SiTeTh (I4/mmm, #139) | r2SCAN+rVV10 | width of hyperbolic range 0.58 eV | mean interband ε2 from 800 to 2500 nm 5.5